Relaxed structures from a DFT study of Ir on Ge's site in Ge4SeS3 (P-1)

They can include metastable forms and reference structures, such as a clean host or a free molecule. Learned potentials proposed many of the starting structures, and made any amorphous part.

A periodic cell (Ge71IrS54Se18, charge +1), relaxed in r2SCAN+rVV10:
144
Lattice="6.8548 8.5378 -10.6638 6.9353 8.5062 10.6651 10.3842 -8.4173 -10.6642" pbc="T T T"
Se 17.819 0.823 -18.542
Ge 14.717 1.151 -17.557
Ge 14.244 -0.9 -14.623
Ge 16.473 1.869 -14.621
Ge 13.091 4.738 -14.628
Ge 18.85 4.787 -14.623
Se 13.229 2.21 -14.426
Se 18.988 2.246 -14.446
Se 14.364 -3.442 -14.349
S 16.62 -0.536 -14.345
S 15.462 5.094 -14.335
S 21.225 5.17 -14.277
S 13.77 -0.567 -12.258
S 10.323 2.218 -12.257
S 16.081 2.266 -12.257
S 18.349 5.071 -12.256
S 11.467 -3.338 -12.206
S 12.612 5.043 -12.25
Ge 11.377 -0.917 -11.964
Ge 15.963 4.68 -11.972
Ge 13.705 1.846 -11.93
Ge 10.234 4.623 -11.94
Ge 12.574 7.452 -11.879
Ge 18.239 7.481 -11.902
Ir 10.27 -7.145 -10.281
Ge 12.778 -4.48 -9.47
Ge 21.973 6.882 -9.464
Ge 9.292 -1.669 -9.43
Ge 15.105 -1.642 -9.385
Ge 8.179 3.85 -9.408
Ge 13.923 3.988 -9.383
Ge 19.685 3.999 -9.396
Ge 10.601 6.687 -9.351
S 10.376 -4.929 -9.338
Ge 11.65 1.125 -9.332
Ge 17.419 1.164 -9.314
Ge 16.258 6.815 -9.329
S 21.914 9.322 -9.337
S 8.184 6.251 -9.168
S 10.517 9.137 -9.164
S 12.719 -2.085 -9.098
S 17.305 3.586 -9.052
S 19.624 6.426 -9.099
S 9.255 0.726 -9.039
S 15.029 0.768 -9.047
S 11.54 3.545 -9.049
S 13.868 6.412 -9.047
S 16.14 9.241 -9.049
S 7.61 -4.994 -7.057
S 5.221 6.391 -7.13
Se 9.836 -2.191 -6.984
S 6.376 0.701 -6.965
S 12.164 0.694 -6.978
S 11.018 6.353 -6.98
S 16.796 6.408 -6.976
Ge 7.587 6.878 -6.954
Se 19.117 9.275 -6.989
Ge 9.777 9.595 -6.952
Ge 9.998 -4.744 -6.887
Se 8.626 3.559 -6.907
Se 14.396 3.61 -6.893
Se 13.24 9.259 -6.9
Ge 6.533 -1.701 -6.684
Ge 12.316 -1.723 -6.724
Ge 8.754 1.038 -6.667
Ge 14.537 1.072 -6.68
Ge 11.14 3.949 -6.677
Ge 5.375 3.988 -6.727
Ge 16.914 4.001 -6.686
Ge 13.39 6.724 -6.674
Ge 19.187 6.755 -6.722
Ge 15.739 9.665 -6.676
Ge 8.468 -1.043 -3.966
Ge 17.652 10.326 -3.97
Ge 14.231 -0.968 -3.888
Ge 10.832 1.887 -3.949
Ge 7.214 4.648 -3.912
Ge 13.042 4.654 -3.918
Ge 18.798 4.664 -3.861
Ge 9.62 7.558 -3.948
Ge 15.414 7.562 -3.949
Ge 11.851 10.343 -3.932
Ge 4.906 1.875 -3.849
Ge 16.599 1.919 -3.824
Ge 14.205 13.327 -3.848
Se 5.192 -0.652 -3.697
Se 10.976 -0.65 -3.74
Se 9.74 5.013 -3.723
Se 15.547 5.037 -3.654
S 17.794 7.923 -3.666
Se 14.348 10.792 -3.677
S 7.281 2.246 -3.599
S 13.197 2.256 -3.586
S 12.003 7.932 -3.647
S 16.599 13.576 -3.626
Se 16.723 -0.542 -3.423
S 18.896 2.271 -3.331
S 8.072 -0.626 -1.591
S 10.294 2.213 -1.593
S 12.611 5.087 -1.571
S 9.139 7.869 -1.574
S 14.91 7.911 -1.59
S 11.455 10.763 -1.567
S 2.37 -0.731 -1.549
S 13.755 -0.59 -1.547
S 16.041 2.295 -1.457
S 6.821 5.042 -1.546
S 4.371 2.177 -1.42
S 13.721 13.714 -1.42
Ge 7.924 1.793 -1.27
Ge 6.743 7.479 -1.306
Ge 12.51 7.514 -1.3
Ge 9.071 10.292 -1.275
Ge 13.575 1.81 -1.188
Ge 4.429 4.639 -1.177
Ge 10.232 4.639 -1.247
Ge 14.876 10.31 -1.209
Ge 11.312 13.186 -1.24
Ge 16.031 4.796 -1.124
Ge 2.059 1.551 -1.045
Ge 13.874 16.111 -0.993
Ge 11.638 1.157 1.224
Ge 6.008 1.099 1.26
Ge 8.219 3.944 1.327
Ge 13.953 3.985 1.296
Ge 10.466 6.802 1.266
Ge 12.804 9.6 1.337
S 5.841 3.521 1.596
S 11.575 3.564 1.602
S 8.093 6.366 1.61
S 13.86 6.4 1.607
S 10.409 9.212 1.607
S 12.713 12.016 1.598
S 2.911 3.476 3.53
S 8.72 3.529 3.689
S 7.56 9.162 3.717
Se 5.183 6.366 3.775
Se 10.959 6.406 3.763
Se 9.794 12.058 3.763
Ge 5.287 3.817 3.938
Ge 11.095 3.873 3.977
Ge 7.696 6.751 3.969
Ge 9.943 9.525 3.966
Ge 9.653 7.415 6.671

A periodic cell (Ge71IrS54Se18, charge -3), relaxed in r2SCAN+rVV10:
144
Lattice="6.8548 8.5378 -10.6638 6.9353 8.5062 10.6651 10.3842 -8.4173 -10.6642" pbc="T T T"
Se 17.758 0.91 -18.527
Ge 14.616 1.134 -17.477
Ge 14.237 -0.954 -14.613
Ge 16.433 1.899 -14.616
Ge 13.053 4.775 -14.591
Ge 18.892 4.806 -14.627
Se 18.961 2.258 -14.48
S 16.608 -0.511 -14.372
Se 13.206 2.233 -14.384
S 15.43 5.136 -14.299
S 21.261 5.121 -14.293
S 13.764 -0.58 -12.25
S 10.236 2.282 -12.25
S 18.361 5.084 -12.257
S 11.489 -3.356 -12.209
S 16.067 2.284 -12.245
S 12.549 5.099 -12.243
Ge 11.363 -0.954 -11.952
Ge 10.134 4.715 -11.995
Ge 15.976 4.709 -11.96
Ge 13.689 1.833 -11.913
Ge 12.482 7.539 -11.944
Ge 18.277 7.506 -11.885
Ir 10.224 -7.096 -10.263
Ge 12.69 -4.358 -9.458
Ge 21.867 6.957 -9.465
Ge 15.097 -1.628 -9.385
Ge 8.183 3.883 -9.438
Ge 13.919 4.003 -9.397
Ge 19.678 4.028 -9.402
Ge 10.531 6.761 -9.445
Ge 18.577 9.628 -9.356
Ge 9.384 -1.741 -9.349
Ge 11.649 1.155 -9.326
Ge 17.446 1.157 -9.315
Ge 16.258 6.81 -9.318
S 10.48 9.207 -9.164
S 21.655 9.317 -9.161
S 10.337 -4.628 -9.149
S 12.717 -1.943 -9.05
S 11.552 3.582 -9.056
S 8.145 6.29 -9.145
S 9.287 0.745 -9.038
S 15.064 0.775 -9.027
S 17.315 3.568 -9.038
S 13.862 6.404 -9.048
S 19.502 6.419 -9.049
S 16.157 9.21 -9.048
S 5.213 6.395 -7.111
S 7.599 -4.98 -6.998
S 6.434 0.675 -6.992
S 12.185 0.775 -6.951
S 10.991 6.4 -7.03
Se 13.213 9.256 -6.958
Se 8.634 3.606 -6.944
Se 14.411 3.606 -6.9
S 16.739 6.378 -6.947
Ge 7.548 6.957 -6.921
Se 18.985 9.281 -6.857
Ge 9.728 9.648 -6.928
Ge 9.989 -4.609 -6.8
Se 9.807 -2.025 -6.849
Ge 6.573 -1.729 -6.703
Ge 12.314 -1.627 -6.665
Ge 8.815 1.061 -6.687
Ge 5.389 4.012 -6.722
Ge 11.133 4.014 -6.694
Ge 16.914 3.979 -6.658
Ge 13.349 6.739 -6.689
Ge 19.11 6.752 -6.662
Ge 15.734 9.62 -6.693
Ge 14.56 1.088 -6.646
Ge 7.352 4.636 -4.002
Ge 9.659 7.539 -3.998
Ge 11.882 10.24 -4.007
Ge 8.437 -0.982 -3.917
Ge 14.349 -0.999 -3.892
Ge 16.695 1.832 -3.904
Ge 5.143 1.892 -3.897
Ge 10.877 1.91 -3.926
Ge 13.129 4.596 -3.942
Ge 18.841 4.565 -3.896
Ge 15.405 7.531 -3.94
Ge 17.612 10.363 -3.925
Ge 14.204 13.181 -3.893
S 7.576 2.236 -3.77
Se 9.846 5.029 -3.762
Se 14.4 10.587 -3.845
Se 5.175 -0.655 -3.746
Se 10.957 -0.62 -3.702
Se 4.037 4.938 -3.697
Se 15.62 4.979 -3.694
S 12.028 7.85 -3.698
S 16.582 13.629 -3.657
S 13.28 2.209 -3.615
S 17.77 7.959 -3.643
S 18.949 2.254 -3.409
S 8.011 -0.55 -1.576
S 4.97 2.13 -1.572
S 10.374 2.224 -1.598
S 12.694 5.043 -1.588
S 6.967 5.074 -1.626
S 9.151 7.863 -1.621
S 14.917 7.874 -1.609
S 11.446 10.618 -1.634
S 13.852 13.197 -1.583
S 13.784 -0.603 -1.533
S 16.073 2.281 -1.454
S 2.381 -0.713 -1.394
Ge 7.858 1.89 -1.372
Ge 6.775 7.461 -1.353
Ge 10.322 4.602 -1.267
Ge 12.569 7.46 -1.326
Ge 9.085 10.265 -1.329
Ge 14.772 10.382 -1.33
Ge 11.528 13.045 -1.285
Ge 13.641 1.818 -1.222
Ge 4.629 4.435 -1.227
Ge 16.049 4.744 -1.178
Ge 1.976 1.676 -0.658
Ge 13.769 16.195 -0.62
Ge 5.981 1.12 1.2
Ge 8.253 3.94 1.317
Ge 14.036 3.924 1.334
Ge 10.497 6.79 1.277
Ge 12.828 9.586 1.324
S 5.875 3.536 1.597
S 11.641 3.519 1.613
S 8.126 6.359 1.635
S 13.93 6.353 1.606
S 10.436 9.203 1.631
S 12.728 12.001 1.585
S 2.917 3.518 3.561
S 8.763 3.497 3.667
S 7.58 9.165 3.71
Se 5.203 6.365 3.77
Se 10.991 6.396 3.752
Se 9.812 12.06 3.756
Ge 5.279 3.82 3.954
Ge 11.132 3.861 3.969
Ge 7.713 6.756 4.02
Ge 9.961 9.531 4.009
Ge 9.521 7.552 6.923
Se 6.398 7.803 7.222

A periodic cell (Ge71IrS54Se18, charge -2, atomic moments summing to 0.7 μB), relaxed in r2SCAN+rVV10:
144
Lattice="6.8548 8.5378 -10.6638 6.9353 8.5062 10.6651 10.3842 -8.4173 -10.6642" pbc="T T T"
Se 17.763 0.9 -18.508
Ge 14.676 1.135 -17.517
Ge 14.235 -0.934 -14.617
Ge 16.445 1.882 -14.623
Ge 13.069 4.766 -14.596
Ge 18.899 4.793 -14.626
Se 18.969 2.243 -14.475
S 16.611 -0.526 -14.36
Se 13.211 2.23 -14.403
S 15.446 5.119 -14.311
S 21.266 5.122 -14.291
S 13.764 -0.559 -12.256
S 10.264 2.266 -12.256
S 16.076 2.276 -12.254
S 18.36 5.072 -12.259
S 11.462 -3.332 -12.192
S 12.566 5.086 -12.242
Ge 11.364 -0.918 -11.962
Ge 10.159 4.684 -11.978
Ge 15.976 4.698 -11.964
Ge 13.694 1.851 -11.923
Ge 12.506 7.516 -11.921
Ge 18.265 7.49 -11.889
Ir 10.192 -7.095 -10.235
Ge 12.696 -4.393 -9.463
Ge 21.9 6.892 -9.456
Ge 9.37 -1.722 -9.351
Ge 15.116 -1.632 -9.377
Ge 8.179 3.876 -9.425
Ge 13.921 3.998 -9.389
Ge 19.684 4.011 -9.39
Ge 10.547 6.739 -9.412
Ge 11.646 1.151 -9.324
Ge 17.443 1.152 -9.308
Ge 16.254 6.806 -9.323
S 10.349 -4.65 -9.166
S 10.483 9.191 -9.17
S 21.758 9.296 -9.236
S 12.739 -1.989 -9.066
S 11.55 3.573 -9.05
S 8.151 6.287 -9.136
S 19.542 6.419 -9.058
S 9.278 0.748 -9.028
S 15.06 0.777 -9.027
S 17.315 3.567 -9.044
S 13.864 6.405 -9.045
S 16.153 9.219 -9.05
S 5.219 6.386 -7.103
S 7.619 -4.988 -7.02
S 6.422 0.68 -6.979
S 12.194 0.753 -6.958
S 11.001 6.391 -7.011
S 16.759 6.39 -6.956
Se 13.222 9.251 -6.959
Se 9.812 -2.037 -6.861
Se 8.633 3.609 -6.928
Se 14.414 3.609 -6.895
Ge 7.556 6.943 -6.909
Se 19.05 9.267 -6.914
Ge 9.74 9.641 -6.94
Ge 10.007 -4.613 -6.808
Ge 6.565 -1.721 -6.692
Ge 12.323 -1.652 -6.681
Ge 8.799 1.067 -6.675
Ge 14.566 1.086 -6.654
Ge 5.394 3.994 -6.714
Ge 11.136 4.001 -6.688
Ge 16.922 3.986 -6.67
Ge 13.365 6.737 -6.683
Ge 19.138 6.745 -6.672
Ge 15.727 9.637 -6.686
Ge 7.303 4.64 -3.956
Ge 9.647 7.524 -3.981
Ge 11.885 10.228 -3.996
Ge 8.452 -1.007 -3.935
Ge 14.333 -0.999 -3.893
Ge 10.856 1.892 -3.936
Ge 13.091 4.61 -3.924
Ge 15.397 7.532 -3.939
Ge 17.624 10.352 -3.941
Ge 14.211 13.182 -3.881
Ge 16.67 1.827 -3.834
Ge 5.041 1.906 -3.834
Ge 18.818 4.575 -3.84
Se 14.405 10.595 -3.827
Se 5.161 -0.642 -3.718
Se 10.963 -0.632 -3.712
S 7.462 2.24 -3.697
Se 4.009 4.957 -3.68
Se 9.813 5.008 -3.743
Se 15.588 4.981 -3.682
S 12.022 7.835 -3.683
S 17.773 7.946 -3.658
S 13.238 2.219 -3.601
S 16.597 13.618 -3.643
S 18.929 2.241 -3.268
S 8.031 -0.581 -1.581
S 10.335 2.214 -1.588
S 12.663 5.039 -1.572
S 6.931 5.062 -1.587
S 9.152 7.853 -1.606
S 14.922 7.875 -1.6
S 11.459 10.615 -1.626
S 13.839 13.219 -1.572
S 13.767 -0.608 -1.537
S 4.736 2.184 -1.5
S 2.366 -0.74 -1.411
S 16.033 2.296 -1.427
Ge 7.91 1.849 -1.336
Ge 6.771 7.462 -1.336
Ge 12.561 7.464 -1.314
Ge 9.095 10.261 -1.321
Ge 14.799 10.363 -1.318
Ge 11.515 13.043 -1.281
Ge 13.6 1.803 -1.205
Ge 4.566 4.52 -1.19
Ge 10.287 4.616 -1.249
Ge 16.016 4.773 -1.165
Ge 1.943 1.533 -0.773
Ge 13.727 16.167 -0.605
Ge 5.981 1.127 1.187
Ge 11.682 1.121 1.276
Ge 8.241 3.939 1.328
Ge 14.013 3.94 1.325
Ge 10.495 6.783 1.288
Ge 12.827 9.58 1.331
S 5.864 3.54 1.605
S 11.619 3.539 1.618
S 8.124 6.356 1.641
S 13.918 6.362 1.614
S 10.433 9.198 1.627
S 12.721 11.996 1.596
S 2.924 3.511 3.546
S 8.753 3.512 3.681
S 7.582 9.17 3.722
Se 5.206 6.367 3.783
Se 10.985 6.394 3.768
Se 9.813 12.048 3.768
Ge 5.289 3.818 3.963
Ge 11.124 3.86 3.982
Ge 7.713 6.76 4.02
Ge 9.968 9.519 3.999
Ge 9.537 7.518 6.878
Se 6.377 7.806 7.272

A periodic cell (Ge71IrS54Se18, atomic moments summing to 0.8 μB), relaxed in r2SCAN+rVV10:
144
Lattice="6.8548 8.5378 -10.6638 6.9353 8.5062 10.6651 10.3842 -8.4173 -10.6642" pbc="T T T"
Se 17.827 0.886 -18.534
Ge 14.746 1.155 -17.575
Ge 14.244 -0.899 -14.645
Ge 16.473 1.873 -14.636
Ge 13.091 4.751 -14.634
Ge 18.882 4.785 -14.637
Se 14.357 -3.439 -14.363
S 16.619 -0.537 -14.361
Se 13.226 2.223 -14.436
S 15.463 5.101 -14.342
S 21.251 5.134 -14.288
S 13.772 -0.561 -12.28
S 10.299 2.237 -12.274
S 16.082 2.267 -12.272
S 12.6 5.055 -12.266
S 18.359 5.064 -12.272
S 11.465 -3.33 -12.221
Ge 11.374 -0.907 -11.987
Ge 10.205 4.645 -11.975
Ge 15.977 4.686 -11.985
Ge 13.703 1.852 -11.946
Ge 12.555 7.464 -11.9
Ge 18.252 7.476 -11.906
Ir 10.286 -7.081 -10.265
Ge 12.754 -4.419 -9.453
Ge 21.985 6.897 -9.514
Ge 9.335 -1.673 -9.399
Ge 15.119 -1.628 -9.378
Ge 8.19 3.853 -9.443
Ge 13.937 3.993 -9.398
Ge 19.709 3.994 -9.426
Ge 10.61 6.717 -9.375
S 10.392 -4.765 -9.264
Ge 11.657 1.143 -9.333
Ge 17.443 1.158 -9.326
Ge 16.274 6.81 -9.346
S 21.926 9.337 -9.347
S 8.189 6.272 -9.19
S 10.522 9.163 -9.159
S 12.74 -2.022 -9.081
S 11.557 3.564 -9.06
S 17.326 3.578 -9.071
S 13.883 6.411 -9.056
S 19.642 6.425 -9.126
S 16.164 9.232 -9.062
S 9.27 0.746 -9.04
S 15.053 0.78 -9.048
S 5.239 6.393 -7.171
S 7.633 -4.987 -7.063
S 6.397 0.695 -6.98
S 12.185 0.737 -6.973
S 11.023 6.371 -6.998
S 16.825 6.399 -6.995
Ge 7.589 6.921 -6.974
Se 19.138 9.27 -7
Ge 10.018 -4.661 -6.865
Se 9.83 -2.101 -6.931
Se 8.634 3.598 -6.931
Se 14.424 3.622 -6.908
Se 13.252 9.255 -6.929
Ge 9.785 9.627 -6.941
Ge 6.551 -1.708 -6.698
Ge 12.326 -1.674 -6.705
Ge 8.771 1.068 -6.68
Ge 14.56 1.091 -6.679
Ge 5.398 3.993 -6.749
Ge 11.148 3.97 -6.692
Ge 16.944 3.991 -6.705
Ge 13.395 6.73 -6.687
Ge 19.213 6.752 -6.741
Ge 15.751 9.656 -6.692
Ge 8.469 -1.033 -3.97
Ge 10.842 1.878 -3.955
Ge 9.623 7.525 -3.973
Ge 15.405 7.545 -3.963
Ge 11.867 10.27 -3.977
Ge 17.643 10.337 -3.974
Ge 14.293 -0.998 -3.887
Ge 7.204 4.65 -3.912
Ge 13.047 4.627 -3.925
Ge 18.787 4.646 -3.872
Ge 14.198 13.232 -3.869
Ge 16.602 1.843 -3.818
Ge 4.89 1.887 -3.834
Se 8.607 10.658 -3.806
Se 14.38 10.673 -3.774
Se 5.161 -0.638 -3.703
Se 10.975 -0.65 -3.737
Se 9.735 4.991 -3.729
Se 15.553 5.01 -3.681
S 12.008 7.867 -3.68
S 17.785 7.932 -3.684
S 7.272 2.249 -3.603
S 13.206 2.235 -3.59
S 16.601 13.578 -3.65
Se 16.741 -0.594 -3.352
S 18.894 2.255 -3.336
S 8.06 -0.618 -1.599
S 10.301 2.206 -1.6
S 12.622 5.062 -1.578
S 9.142 7.846 -1.6
S 14.916 7.889 -1.613
S 11.468 10.666 -1.611
S 2.378 -0.726 -1.506
S 13.755 -0.599 -1.55
S 6.822 5.044 -1.548
S 13.782 13.42 -1.525
S 4.366 2.198 -1.413
S 16.055 2.317 -1.444
Ge 7.926 1.796 -1.278
Ge 10.244 4.627 -1.252
Ge 6.75 7.473 -1.324
Ge 12.527 7.489 -1.323
Ge 9.093 10.264 -1.311
Ge 14.841 10.321 -1.288
Ge 11.44 13.093 -1.268
Ge 13.595 1.8 -1.185
Ge 4.421 4.647 -1.188
Ge 16.019 4.803 -1.167
Ge 2.032 1.546 -1.037
Ge 13.852 16.137 -0.766
Ge 6.007 1.112 1.234
Ge 11.665 1.15 1.217
Ge 8.227 3.942 1.317
Ge 13.986 3.981 1.291
Ge 10.487 6.787 1.263
Ge 12.823 9.583 1.322
S 5.851 3.529 1.599
S 11.601 3.558 1.597
S 8.115 6.362 1.606
S 13.893 6.395 1.599
S 10.426 9.199 1.6
S 12.728 12.003 1.576
S 2.932 3.505 3.543
S 8.745 3.522 3.673
S 7.581 9.166 3.707
Se 9.816 12.06 3.74
Se 5.204 6.372 3.776
Se 10.975 6.401 3.753
Ge 5.304 3.826 3.951
Ge 11.115 3.87 3.97
Ge 7.716 6.752 3.973
Ge 9.963 9.527 3.959
Ge 9.593 7.432 6.736

A periodic cell (Ge71IrS54Se18, charge -1), relaxed in r2SCAN+rVV10:
144
Lattice="6.8548 8.5378 -10.6638 6.9353 8.5062 10.6651 10.3842 -8.4173 -10.6642" pbc="T T T"
Se 17.81 0.924 -18.547
Ge 14.759 1.15 -17.59
Ge 14.227 -0.914 -14.637
Ge 16.435 1.865 -14.615
Ge 13.084 4.749 -14.628
Ge 18.895 4.76 -14.638
Se 18.961 2.212 -14.476
S 16.6 -0.545 -14.351
Se 13.199 2.225 -14.415
Se 14.345 -3.445 -14.35
S 15.454 5.103 -14.322
S 21.261 5.099 -14.303
S 13.739 -0.559 -12.281
S 10.241 2.258 -12.258
S 16.061 2.267 -12.251
S 18.363 5.046 -12.273
S 12.576 5.062 -12.271
S 11.43 -3.33 -12.204
Ge 11.338 -0.906 -11.979
Ge 10.166 4.665 -11.993
Ge 15.98 4.685 -11.974
Ge 13.682 1.856 -11.937
Ge 12.523 7.471 -11.903
Ge 18.274 7.459 -11.888
Ir 10.277 -7.061 -10.292
Ge 21.965 6.859 -9.494
Ge 12.698 -4.373 -9.429
Ge 15.096 -1.611 -9.369
Ge 8.191 3.864 -9.412
Ge 13.915 4.006 -9.394
Ge 19.697 4.009 -9.42
Ge 10.585 6.735 -9.37
S 21.918 9.325 -9.352
Ge 9.362 -1.704 -9.347
Ge 11.631 1.166 -9.326
Ge 17.43 1.168 -9.322
Ge 16.265 6.811 -9.338
S 10.359 -4.619 -9.165
S 10.503 9.177 -9.158
S 12.728 -1.969 -9.062
S 11.541 3.588 -9.058
S 17.323 3.585 -9.073
S 8.181 6.289 -9.142
S 19.603 6.433 -9.089
S 16.169 9.231 -9.065
S 9.26 0.77 -9.027
S 15.045 0.795 -9.028
S 13.872 6.421 -9.045
S 5.235 6.393 -7.131
S 7.618 -4.99 -7.04
S 6.394 0.683 -6.981
S 12.173 0.77 -6.96
S 11.011 6.385 -6.993
S 16.791 6.405 -6.983
Se 13.253 9.257 -6.952
Se 19.138 9.272 -6.992
Se 9.794 -2.025 -6.851
Se 8.608 3.625 -6.902
Se 14.408 3.628 -6.903
Ge 7.575 6.959 -6.932
Ge 9.763 9.641 -6.939
Ge 9.999 -4.593 -6.81
Ge 6.553 -1.72 -6.7
Ge 12.309 -1.635 -6.679
Ge 8.768 1.081 -6.681
Ge 14.544 1.107 -6.66
Ge 5.393 3.997 -6.742
Ge 11.132 3.987 -6.69
Ge 16.929 3.997 -6.703
Ge 13.382 6.741 -6.68
Ge 19.175 6.764 -6.718
Ge 15.752 9.644 -6.695
Ge 9.607 7.496 -3.974
Ge 11.857 10.216 -3.986
Ge 8.457 -1.026 -3.946
Ge 14.318 -1.025 -3.899
Ge 16.606 1.799 -3.865
Ge 10.845 1.858 -3.945
Ge 7.186 4.639 -3.883
Ge 13.035 4.603 -3.91
Ge 15.377 7.529 -3.947
Ge 17.606 10.352 -3.949
Ge 14.199 13.159 -3.906
Ge 4.881 1.874 -3.812
Ge 18.77 4.63 -3.849
Se 14.389 10.583 -3.839
Se 10.966 -0.659 -3.708
Se 5.147 -0.639 -3.698
Se 9.721 4.97 -3.702
Se 15.545 4.976 -3.68
S 11.989 7.817 -3.676
S 17.759 7.944 -3.675
S 16.598 13.583 -3.665
S 7.26 2.245 -3.576
S 13.205 2.215 -3.578
S 18.887 2.237 -3.342
S 8.039 -0.623 -1.578
S 10.302 2.183 -1.593
S 12.615 5.025 -1.56
S 9.117 7.827 -1.605
S 14.898 7.857 -1.616
S 11.438 10.598 -1.618
S 13.838 13.219 -1.592
S 2.373 -0.741 -1.476
S 13.767 -0.634 -1.54
S 16.053 2.299 -1.47
S 6.788 5.046 -1.527
S 4.332 2.198 -1.406
Ge 7.924 1.786 -1.257
Ge 6.726 7.468 -1.313
Ge 12.532 7.457 -1.312
Ge 9.072 10.243 -1.314
Ge 14.77 10.365 -1.328
Ge 11.507 13.029 -1.297
Ge 13.614 1.762 -1.175
Ge 4.384 4.635 -1.169
Ge 10.244 4.598 -1.222
Ge 15.988 4.775 -1.176
Ge 1.977 1.504 -1.039
Ge 13.766 16.151 -0.624
Ge 5.974 1.129 1.221
Ge 11.675 1.142 1.228
Ge 8.208 3.951 1.324
Ge 14 3.957 1.312
Ge 10.472 6.784 1.274
Ge 12.823 9.578 1.326
S 5.837 3.543 1.616
S 11.605 3.552 1.616
S 8.104 6.365 1.622
S 13.91 6.371 1.603
S 10.422 9.202 1.617
S 12.729 11.998 1.58
S 2.91 3.519 3.564
S 8.733 3.511 3.671
S 7.567 9.175 3.707
Se 9.805 12.064 3.744
Se 5.194 6.38 3.78
Se 10.971 6.396 3.755
Ge 5.274 3.839 3.966
Ge 11.101 3.868 3.976
Ge 7.704 6.764 4.001
Ge 9.948 9.534 3.972
Ge 9.552 7.45 6.794
Se 6.363 7.793 7.26

A periodic cell (Ge31IrS24Se8, charge -1), relaxed in r2SCAN+rVV10 with forces of up to 0.17 eV/Å left:
64
Lattice="2.3529 -11.3034 -0.0003 -11.5463 -0.0593 -0.0006 -3.515 2.8268 -10.6645" pbc="T T T"
Ir -11.196 -6.93 -9.573
Ge -5.774 1.189 -9.456
Ge -6.849 -7.444 -9.419
S -12.689 -5.064 -9.365
Ge -4.515 -4.637 -9.388
Ge -2.257 -1.798 -9.434
Ge -8.152 -1.729 -9.442
Ge -10.168 -4.749 -9.348
Ge -11.398 0.858 -9.296
S -3.607 -7.816 -9.183
S -13.821 0.547 -9.162
S -6.9 -5.035 -9.076
S -4.644 -2.201 -9.127
S -10.479 -2.062 -9.093
S -8.157 0.659 -9.085
S -9.272 -8.013 -8.9
Se -0.544 -7.663 -7.348
S -3.966 -5.042 -7.066
S -5.148 0.693 -7.115
Ge -1.567 -4.75 -6.966
Se -1.783 -2.18 -6.974
Se -7.534 -2.143 -6.966
Se -6.438 -7.814 -6.916
Ge -3.855 -7.477 -6.885
S -9.695 -5.013 -6.909
S -10.963 0.603 -6.921
Ge -2.779 1.104 -6.862
Ge -5.016 -1.702 -6.788
Ge -7.342 -4.662 -6.689
Ge -10.814 -1.818 -6.746
Ge -8.58 0.976 -6.715
Ge -9.713 -7.391 -6.453
Ge -8.859 -1.183 -4.059
Ge -4.215 -9.502 -3.991
Ge -1.957 -6.702 -3.962
Ge -11.107 -3.942 -3.996
Ge -5.34 -3.869 -3.997
Ge -3.111 -1.093 -4.014
Ge -9.991 -9.547 -3.899
Ge -7.744 -6.777 -3.854
Se -5.205 -6.4 -3.75
Se -6.365 -0.733 -3.787
S -1.864 -9.105 -3.682
Se -10.984 -6.44 -3.682
S -2.978 -3.487 -3.687
Se -12.163 -0.768 -3.717
S -8.728 -3.572 -3.65
S -7.628 -9.172 -3.423
S -9.241 -0.782 -1.664
S -4.704 -9.195 -1.571
S 1.072 -9.217 -1.564
S -2.363 -6.293 -1.597
S -5.815 -3.518 -1.614
S -0.064 -3.5 -1.61
S -3.542 -0.657 -1.643
S -8.05 -6.354 -1.511
Ge -1.293 -9.551 -1.281
Ge -8.195 -3.929 -1.268
Ge -2.454 -3.867 -1.303
Ge -5.9 -1.097 -1.283
Ge -6.977 -9.789 -1.193
Ge -4.745 -6.723 -1.233
Ge -0.104 -1.098 -1.208
Ge -10.4 -6.886 -1.03

A periodic cell (Ge31IrS24Se8, charge -3), relaxed in r2SCAN+rVV10 with forces of up to 0.12 eV/Å left:
64
Lattice="2.3529 -11.3034 -0.0003 -11.5463 -0.0593 -0.0006 -3.515 2.8268 -10.6645" pbc="T T T"
Ir -2.162 -7.007 -10.473
Ge -6.865 -7.475 -9.384
Ge -10.36 -4.663 -9.428
Ge -4.511 -4.602 -9.398
Ge -8.048 -1.81 -9.396
Ge -2.221 -1.695 -9.366
Ge -11.525 1.047 -9.316
Ge -5.702 0.977 -9.264
S -12.677 -5.064 -9.223
S -6.899 -5.042 -9.058
S -10.41 -2.21 -9.055
S -9.253 -7.858 -8.99
S -4.612 -2.179 -9.025
S -8.103 0.578 -9.011
S -3.54 -8.006 -8.928
S -13.854 0.625 -8.93
S -3.927 -5.068 -7.053
S -9.793 -5.021 -7.028
Se -6.337 -7.826 -6.879
Se -0.602 -7.768 -6.943
Ge -1.517 -4.755 -6.879
Se -7.512 -2.186 -6.896
Se -1.733 -2.169 -6.902
S -10.924 0.608 -6.949
S -5.184 0.594 -6.914
Ge -7.432 -4.704 -6.698
Ge -10.782 -1.807 -6.684
Ge -4.992 -1.802 -6.65
Ge -9.71 -7.423 -6.609
Ge -3.797 -7.438 -6.624
Ge -8.555 0.959 -6.634
Ge -2.824 1.11 -6.467
Ge -1.812 -6.906 -4.219
Ge -9.81 -9.576 -4.099
Ge -4.063 -9.502 -4.013
Ge -7.671 -6.717 -3.946
Ge -11.197 -3.796 -3.881
Ge -5.274 -3.842 -3.923
Ge -3.058 -1.078 -3.877
S -1.746 -9.219 -3.763
Se -10.899 -6.343 -3.85
Ge -8.924 -0.984 -3.808
Se -5.163 -6.355 -3.693
Se -6.362 -0.725 -3.736
S -7.475 -9.116 -3.632
S -2.914 -3.508 -3.635
S -8.789 -3.393 -3.633
Se -12.14 -0.656 -3.433
S 1.183 -8.778 -1.828
S -2.261 -6.385 -1.65
S -4.528 -9.16 -1.609
S -8.107 -6.183 -1.596
S -0.017 -3.613 -1.563
S -5.83 -3.48 -1.573
S -3.516 -0.801 -1.534
S -9.197 -0.581 -1.472
Ge -10.529 -6.479 -1.351
Ge -2.326 -4.005 -1.278
Ge -8.224 -3.803 -1.31
Ge -5.886 -1.06 -1.251
Ge -6.937 -9.532 -1.243
Ge -4.561 -6.788 -1.22
Ge -0.887 -9.729 -0.888
Ge -0.325 -0.593 -0.72
